- β-Si3N4(10-10) slab carrying 4.5 NH2 and 4.5 NH per square nanometer, recoil ejection of N from the surface, primary knock-on atom N, 2.70 Å deeper than the outermost atom, 3 N–Si bonds to the slab, directed along the normal toward vacuum, 1.32 nm² cell, 0 K: r2SCAN molecular dynamics (remark: not checked against measurements) estimated outward translational energy of the desorbed N atom after a recoil of 17.59 eV 1.25 eV, estimated outward translational energy of the desorbed N atom after a recoil of 19.88 eV 3.97 eV